We ran r2SCAN+rVV10 on WF6 on fluorinated MgO(111) (13.1 bridging F/nm²) (molecularly adsorbed at 1.09 per nm²) and found that its shortest nonbonded W···F distance between adsorbate W and surface F is 3.48 Å and its maximum change in W–F bond length upon adsorption is 0.001 Å.